At the r2SCAN level, NiRh$_2$Sc$_3$ (No. 123) shows a formation energy per atom of -0.9 eV/atom. According to r2SCAN, Au$_5$InSr (No. 119) has a lightness (L*) of 86, a color coordinate a* of -3, a CIELAB yellow-blue coordinate b* of 9 and a colour coordinate C* (CIELAB) of 9. According to r2SCAN+rVV10 shifted to the HSE06 gap, C$_{12}$H$_{24}$Cl$_4$CuN$_6$O$_8$S$_2$ (No. 2) has a direct absorption onset at α = 1 μm⁻¹ of 4.89 eV, a computed absorption onset energy minus bandgap of 1.70 eV, a direct absorption onset at α = 10 μm⁻¹ of 5.03 eV, a direct optical absorption coefficient α at λ = 589 nm of 0.00 per μm and an ideal solar cell efficiency for a 0.5 μm thick absorber with direct absorption only of 0.1 %. According to r2SCAN, AsGeLaRu$_2$ (No. 107) has an optical absorption per unit volume of a small spherical particle in water between 400 and 700 nm of 14 μm²/μm³ and an optical absorption per unit volume of a small spherical particle in water between 700 and 1350 nm of 7.3 μm²/μm³. At the r2SCAN level, Ag$_2$AlLi$_2$ (No. 12) shows a highest Al NQR frequency of 0.956 MHz. According to r2SCAN, AgPuO(PO4) (C2/c) has a magnitude of the Pu spin magnetic moment with spin-orbit coupling of 3.34 Bohr magnetons and a spin contribution to the total magnetic moment with SOC of 3.85 μB per formula unit. At the r2SCAN level, H$_6$IrRb$_3$ (No. 225) shows an average Bader volume of Rb of 27.3 Å^3, an average Bader volume of Ir of 21.7 Å^3 and an average Bader volume of H of 10.0 Å^3. At the r2SCAN level, Ca$_2$LaRh (No. 62) shows an optical absorption per unit volume of a small spherical particle in water between 400 and 700 nm of 26 μm²/μm³ and an optical absorption per unit volume of a small spherical particle in water between 700 and 1350 nm of 6.7 μm²/μm³. According to r2SCAN+U, SrCaNiF6 (P-31c) has a distance between the nearest nickel and fluorine atoms of 2.02 Å, a distance between the nearest calcium and fluorine atoms of 2.24 Å and a distance between the nearest strontium and fluorine atoms of 2.44 Å. In experiments on NaLiSi2O5·2H2O (C2/c), the refractive index is 1.518 (silinaite, at 589 nm, greatest principal value). At the r2SCAN shifted to the HSE06 gap level, silinaite (NaLiSi$_2$O$_5$·2H$_2$O) shows a n(0) of 1.51, an ε$_∞$ of 2.28, a n(589 nm) of 1.52, a birefringence Δn at long wavelengths of 0.022, a birefringence at 589 nm of 0.022 and a reciprocal dispersive power of 80. According to r2SCAN, Mg2In (P-62m) has an average partial charge on magnesium by Bader partitioning of 1.37 e and an average partial charge on indium by Bader partitioning of -2.74 e. According to r2SCAN, Co$_6$FeNi$_5$ (No. 71) has an average Bader volume of Fe of 10.4 Å^3, an average Bader volume of Co of 10.7 Å^3 and an average Bader volume of Ni of 10.9 Å^3. At the r2SCAN level, FeRhV$_2$ (No. 123) shows a resistivity–mean free path product along the worst axis of 7.86 ×10⁻¹⁶ Ω m² and a spin polarization of the current of 4 %. At the r2SCAN level, NNb$_3$P (No. 63) shows an Im ε$_{inter}$ at ħω = 3 eV of 17 and an Im ε$_{inter}$ at ħω = 5 eV of 8.0. According to r2SCAN+rVV10, Cu$_2$Te$_3$Y (No. 12) has a Fermi-level density of states of 0.42 per eV per atom. At the r2SCAN+rVV10 level, MnInTiTe₃ (#11) shows a VB1–VB2 splitting in the spin channel of the VBM of 0.05 eV.